{"formula": "CSiO4", "sg": "I41md", "case": "+2.4% uniaxial strain along [110]", "xc": "PET-OMat-S (machine-learned potential)", "elastic strain energy [meV atom⁻¹]": 1.680, "axial stress under uniaxial loading (tensile positive) [GPa]": 2.282}
{"formula": "Ti5TlS8", "sg": "C2/m", "case": "(001) biaxial strain, ε = +2.4%", "xc": "PET-OMAD-S (machine-learned potential)", "elastic strain energy [meV atom⁻¹]": 7.049, "average in-plane normal stress (+ tensile, − compressive) [GPa]": 2.558}
{"formula": "CuAu-ordered GaInSb2", "sg": "P-4m2", "case": "-1.2% [100] uniaxial strain", "xc": "MACE-MPA-0 (machine-learned potential)", "elastic strain energy [meV atom⁻¹]": 0.875, "axial stress under uniaxial loading (tensile positive) [GPa]": -0.706}
{"formula": "Al2NiNb", "sg": "I-4m2", "case": "-1% [100] uniaxial strain", "xc": "MACE-MPA-0 (machine-learned potential)", "elastic strain energy [meV atom⁻¹]": 0.046, "axial stress under uniaxial loading (tensile positive) [GPa]": -0.101}
{"formula": "SnCs2GeI6", "sg": "P4/m", "case": "-3% uniaxial deformation along [100], cell otherwise fixed", "xc": "DFT (PBEsol)", "elastic strain energy [meV atom⁻¹]": 3.586, "axial stress under uniaxial loading (tensile positive) [GPa]": -0.878}
{"formula": "SnBi", "sg": "Fm-3m", "case": "-1% [110] uniaxial strain", "xc": "RPBE", "elastic strain energy [meV atom⁻¹]": 0.138, "axial stress under uniaxial loading (tensile positive) [GPa]": -0.172}
{"formula": "Se", "sg": "P3_121", "case": "(0001) biaxial strain, ε = -1.5%", "xc": "PBE+D3(BJ)", "elastic strain energy [meV atom⁻¹]": 1.112, "average in-plane normal stress (+ tensile, − compressive) [GPa]": -0.503}
{"formula": "Ga4SbAs2P", "sg": "P-42m", "case": "+3% biaxial strain in (001), no Poisson relaxation", "xc": "GFN1-xTB (tight binding)", "elastic strain energy [meV atom⁻¹]": 17.03, "average in-plane normal stress (+ tensile, − compressive) [GPa]": 3.419}
{"formula": "Al5CuMoW", "sg": "P4/mmm", "case": "+1.6% biaxial strain in (001), no Poisson relaxation", "xc": "DFT (PBE)", "elastic strain energy [meV atom⁻¹]": 8.099}
{"formula": "CoIrRu2", "sg": "P3m1", "case": "+2% biaxial strain in (0001), no Poisson relaxation", "xc": "MACE-MPA-0 (machine-learned potential)", "elastic strain energy [meV atom⁻¹]": 25.10, "average in-plane normal stress (+ tensile, − compressive) [GPa]": 14.09}
{"formula": "TaTiSi4", "sg": "F222", "case": "(010) biaxial strain, ε = -1%", "xc": "PET-OMat-S (machine-learned potential)", "elastic strain energy [meV atom⁻¹]": 3.956, "average in-plane normal stress (+ tensile, − compressive) [GPa]": -4.476}
{"formula": "TiSiO4", "sg": "P-6m2", "case": "+3% uniaxial deformation along [1-100], cell otherwise fixed", "xc": "DFT (LDA)", "elastic strain energy [meV atom⁻¹]": 9.045, "axial stress under uniaxial loading (tensile positive) [GPa]": 4.783}
{"formula": "SnSSe", "sg": "P21/m", "case": "-1.6% biaxial strain in the (100) plane", "xc": "PBE+D3(BJ)", "elastic strain energy [meV atom⁻¹]": 5.251, "average in-plane normal stress (+ tensile, − compressive) [GPa]": -2.250}
{"formula": "InGa2AlO6", "sg": "R3", "case": "+3% uniaxial strain along [0001]", "xc": "MACE-MPA-0 (machine-learned potential)", "elastic strain energy [meV atom⁻¹]": 6.947, "axial stress under uniaxial loading (tensile positive) [GPa]": 7.305}
{"formula": "half-Heusler BiNiSc", "sg": "F-43m", "case": "-2.4% biaxial strain in (001), no Poisson relaxation", "xc": "DFT (PBE)", "elastic strain energy [meV atom⁻¹]": 17.89, "average in-plane normal stress (+ tensile, − compressive) [GPa]": -6.066}
{"formula": "H4MgCdO4", "case": "sheet, +4% biaxial strain in its plane", "xc": "DFT (r2SCAN)", "elastic strain energy [meV atom⁻¹]": 13.80, "mean in-plane stress (σ_xx + σ_yy)/2 (negative in compression) [N/m]": 2.937}
{"formula": "Ti3N2O3", "sg": "Cm", "case": "(010) biaxial strain, ε = +0.5%", "xc": "PET-OMAD-S (machine-learned potential)", "elastic strain energy [meV atom⁻¹]": 0.469, "average in-plane normal stress (+ tensile, − compressive) [GPa]": 1.400}
{"formula": "Al7InN4P4", "sg": "Cm", "case": "+3% biaxial strain in the (010) plane", "xc": "DFT (LDA)", "elastic strain energy [meV atom⁻¹]": 21.32, "average in-plane normal stress (+ tensile, − compressive) [GPa]": 7.390}
{"formula": "monoclinic ZrO2", "case": "+1.2% [010]/[001] shear strain", "xc": "DFT (PBE)", "elastic strain energy [meV atom⁻¹]": 0.421, "shear stress τ [GPa]": 0.930}
{"formula": "TiZrHfTe6", "sg": "P3m1", "case": "(0001) biaxial strain, ε = -0.75%", "xc": "PBE+D3(BJ)", "elastic strain energy [meV atom⁻¹]": 0.862, "average in-plane normal stress (+ tensile, − compressive) [GPa]": -0.675}
{"formula": "B20 SnRh", "case": "+1% uniaxial deformation along [110], cell otherwise fixed", "xc": "DFT (r2SCAN)", "elastic strain energy [meV atom⁻¹]": 1.135, "axial stress under uniaxial loading (tensile positive) [GPa]": 2.342}
{"formula": "Ti8Li3O16", "sg": "P-4m2", "case": "-1.5% [001] uniaxial strain", "xc": "CHGNet 0.3.0 (machine-learned potential)", "elastic strain energy [meV atom⁻¹]": 0.452, "axial stress under uniaxial loading (tensile positive) [GPa]": -0.893}
{"formula": "SnSi4", "sg": "R3m", "case": "+1.2% biaxial strain in the (0001) plane", "xc": "GFN1-xTB (tight binding)", "elastic strain energy [meV atom⁻¹]": 2.995, "average in-plane normal stress (+ tensile, − compressive) [GPa]": 1.679}
{"formula": "Cr2ZrHf2N5", "sg": "R3m", "case": "+1.5% biaxial strain in (0001), no Poisson relaxation", "xc": "MACE-MPA-0 (machine-learned potential)", "elastic strain energy [meV atom⁻¹]": 7.827, "average in-plane normal stress (+ tensile, − compressive) [GPa]": 7.605}
{"formula": "PbTiBa2O6", "sg": "Fm-3m", "case": "(001) biaxial strain, ε = -3.6%", "xc": "PET-OMat-S (machine-learned potential)", "elastic strain energy [meV atom⁻¹]": 33.76, "average in-plane normal stress (+ tensile, − compressive) [GPa]": -11.05}
{"formula": "W2MoO9", "sg": "P-3m1", "case": "+1.5% biaxial strain in the (0001) plane, other dimensions held", "xc": "DFT (PBEsol)", "elastic strain energy [meV atom⁻¹]": 9.194, "average in-plane normal stress (+ tensile, − compressive) [GPa]": 7.275}
{"formula": "Zn5MgO6", "sg": "P3m1", "case": "-1.5% [1-100] uniaxial strain", "xc": "PET-MAD-S 1.6 (machine-learned potential)", "elastic strain energy [meV atom⁻¹]": 0.971, "axial stress under uniaxial loading (tensile positive) [GPa]": -1.749}
{"formula": "Ba2ZrSnO6", "sg": "P4/mmm", "case": "-1% uniaxial strain along [110]", "xc": "MACE-MPA-0 (machine-learned potential)", "elastic strain energy [meV atom⁻¹]": 1.067, "axial stress under uniaxial loading (tensile positive) [GPa]": -2.315}
{"formula": "GaAlN2", "sg": "P3m1", "case": "+2% biaxial strain in the (0001) plane", "xc": "DFT (PBE)", "remark": "doubtful: it includes the strain energy of another functional's geometry", "elastic strain energy [meV atom⁻¹]": 2.908}
{"formula": "hexagonal-diamond Ge", "sg": "P6_3/mmc", "case": "+3% uniaxial deformation along [11-20], cell otherwise fixed", "xc": "GFN1-xTB (tight binding)", "elastic strain energy [meV atom⁻¹]": 7.472, "axial stress under uniaxial loading (tensile positive) [GPa]": 3.147}
{"formula": "KLaTi2O6", "sg": "Amm2", "case": "+2% uniaxial strain along [001], other dimensions held", "xc": "DFT (PBE)", "elastic strain energy [meV atom⁻¹]": 2.404, "axial stress under uniaxial loading (tensile positive) [GPa]": 3.341}
{"formula": "CdPSe3", "sg": "R-3", "case": "(0001) biaxial strain, ε = +2%", "xc": "rev-vdW-DF2", "elastic strain energy [meV atom⁻¹]": 5.805, "average in-plane normal stress (+ tensile, − compressive) [GPa]": 1.828}